Calculated properties

At the LDA level, Ni3Sn2Sb [Cmcm] shows a density of states within about 0.4 eV of the Fermi level of 0.497 states/eV per atom. According to PBEsol, Y₃Cu₂Au [P4/mmm] has a density of states within about 0.4 eV of the Fermi level of 0.708 states/eV per atom, a Young's modulus (Hill average) of 93.16 GPa, an elastic constant C11 of 122.7 GPa, an elastic constant C12 of 63.04 GPa, an elastic constant C13 of 62.83 GPa and an elastic constant C33 of 129.5 GPa. At the BLYP level, a neutral Zn-on-Sn antisite defect (Zn_Sn) in Mg₃Zn₂Sn [P4/mmm] (periodic cell with 54 atoms) shows a density of states within about 0.4 eV of the Fermi level of 0.356 states/eV per atom. At the r2SCAN level, H on the O site (H_O) in niobium monoxide [Pm3̄m] (on 1 of 12 sublattice sites) shows a density of states within about 0.4 eV of the Fermi level of 0.351 states/eV per atom. At the r²SCAN+D3(BJ)-ATM level, the neutral La vacancy (V_La) (site 2 of 2) in La₃Rh₉B₂Ge [P3̄m1] (periodic cell with 30 atoms) shows a density of states within about 0.4 eV of the Fermi level of 0.698 states/eV per atom. According to N12, In on the Au site (In_Au) in Be₁₂Au [I4/mmm] (on 1 of 4 sublattice sites) has a density of states within about 0.4 eV of the Fermi level of 0.250 states/eV per atom. According to r2SCAN, Sb on the Ni site (Sb_Ni) in L12 Ni₃Ge [Pm3̄m] (dopant: Sb, 8.33%) has a density of states within about 0.4 eV of the Fermi level of 0.680 states/eV per atom. According to TM, a neutral Fe-on-Al antisite defect (Fe_Al) (8-fold site) in Fe₂AlSi [Pm3̄m] (periodic cell with 32 atoms) has a density of states within about 0.4 eV of the Fermi level of 0.762 states/eV per atom, a spin polarisation near the Fermi level of 1.48 %, a net spin moment of the cell of 2.566 μB and a largest spin moment on one atom of 2.209 μB. At the BEEF-vdW level, Sc₂NiAg [P4/mmm] shows a density of states within about 0.4 eV of the Fermi level of 0.835 states/eV per atom. At the vdW-DF2 level, the neutral La vacancy (V_La) in La₂ZnGe [Fm3̄m] (periodic cell with 32 atoms) (remark: doubtful: the average over energy may be far from the value at the Fermi level itself, and can even change the other way) shows a density of states within about 0.4 eV of the Fermi level of 0.798 states/eV per atom. According to r2SCAN, the neutral Ca self-interstitial (Caᵢ) in Sr₂CaAu₄Ga₃ [P4̄m2] (periodic cell with 30 atoms) has a density of states within about 0.4 eV of the Fermi level of 0.452 states/eV per atom. According to r²SCAN+SOC, As on the Sb site (As_Sb) in Ba₂Au₄Ga₃Sb [P4̄m2] (on 1 of 4 sublattice sites) has a density of states within about 0.4 eV of the Fermi level of 0.460 states/eV per atom. At the r²SCAN+SOC level, Mg4RhCu3 [P4/mmm] shows a density of states within about 0.4 eV of the Fermi level of 0.382 states/eV per atom. At the PBEsol level, Ag5Al3 [P-4m2] shows a density of states within about 0.4 eV of the Fermi level of 0.265 states/eV per atom. According to HSE06, a neutral W-on-Ti antisite defect (W_Ti) in Ti₂WCu [P4/mmm] (periodic cell with 32 atoms) has a density of states within about 0.4 eV of the Fermi level of 0.753 states/eV per atom. At the HSE06 level, the neutral Ag vacancy (V_Ag) (site 5 of 5) in Ag₅CuAl₄ [Pm] (periodic cell with 40 atoms) shows a density of states within about 0.4 eV of the Fermi level of 0.218 states/eV per atom.